- La₂CoAlO₆ in R-3, No. 148: r2SCAN mean atomic volume 10.9 Å3/atom
- Cu₁₃NiO₈ in Cm, No. 8: r2SCAN E_form -0.48 eV/atom
- SrTi₂N₃ in Immm, No. 71: PBEsol crystallographic density Dx 5.10 g cm⁻³, formation energy with respect to competing phases 42 meV/atom, N(EF) 0.34 per eV per atom
- Na₂LiAgO₂ in Ibam, No. 72: r2SCAN mean atomic volume 13.2 Å3/atom
- TlLuSe₂ in R-3m, No. 166: HSE06+D3 E_form -1.52 eV/atom
- Mg₂Ga₃S₆ in P1, No. 1: an optimally tuned hybrid (PBE-based, with a spin-orbit correction) calculated lowest direct band gap minus fundamental band gap from the optimally tuned hybrid 0.09 eV
- delafossite YCuO2 in R-3m: r2SCAN mean atomic volume 15.3 Å3/atom
- Ge23WN32 in R-3m, (10-11) surface: r2SCAN (remark: may be polar) surface energy per unit area 1.58 J m⁻²
- BaAc₉ON₈H in P4/m, No. 83: r2SCAN mean atomic volume 21.0 Å3/atom
- Mn₃Nb₈O₁₆ in Cm, No. 8, neutral point defect v_{O}: r2SCAN vacancy-induced Δμ_tot 0.75 Bohr magnetons
- Li₄MgZr₃N₆ in Cm, No. 8: r2SCAN net magnetic moment μ 0.00 μ_B/atom
- Ag₅Pb₃Zn₈In(AsO₄)₁₂ (100) surface in C2, No. 5: r2SCAN work function Φ 7.40 eV
- Ba₅Sn₃O in I4/mcm, No. 140: r²SCAN+rVV10 crystallographic density Dx 5.16 g cm⁻³, formation energy with respect to competing phases 80 meV/atom, cohesive energy (E_coh) 3.95 eV/atom, N(EF) 0.40 per eV per atom
- LiSrLaTeO₆ in Pc, No. 7: r2SCAN crystallographic density Dx 6.02 g cm⁻³, formation energy with respect to competing phases -14 meV/atom, cohesive energy (E_coh) 5.21 eV/atom
- Hf2AlC in Cmcm, interstitial He: r2SCAN Eb of one added He atom -2.76 eV, ΔV on adding one He atom 7.2 Å3, change in total magnetization of the cell upon insertion of one He atom 0.00 Bohr magnetons
- CsHf12Ga3C6Bi6 in P-62m: r²SCAN+rVV10 net magnetic moment μ 0.00 μ_B/atom
- Gd₈Si₄O₁₉ (011) surface in P1, No. 1: r2SCAN surface energy per unit area 0.89 J m⁻²
- CsCu2NbSe2S2 in Cc: HSE06 calculated electronic band gap 2.51 eV
- CuMn₂GaO₆ in C2/c, No. 15: r²SCAN+U crystallographic density Dx 5.04 g cm⁻³, formation energy with respect to competing phases 59 meV/atom
- Li₂SiTeSe₂ in Cmc2₁, No. 36, start: r²SCAN: GW (G₀W₀@r²SCAN) calculated electronic band gap 3.53 eV
- antifluorite Li₂Te (111) surface in Fm-3m, No. 225, against: InP: band alignment (HSE06, as a correction to r²SCAN+rVV10) ΔEc relative to InP (HSE06, most stable surface) 2.49 eV, hole barrier height Φh from InP (HSE06, most stable facet) -0.73 eV, HSE06 limiting barrier height for carriers from InP -0.73 eV
- YNiSb2 in P4/nmm: r²SCAN+U mean atomic volume 22.3 Å3/atom
- Ti₉Si₁₂Se₂S in Imm2, No. 44: r2SCAN modulus of rigidity 97 GPa, modulus of elasticity 234 GPa
- Ba18BiV11O48 in Cm: r2SCAN crystallographic density Dx 5.30 g cm⁻³, formation energy with respect to competing phases 12 meV/atom, cohesive energy (E_coh) 5.95 eV/atom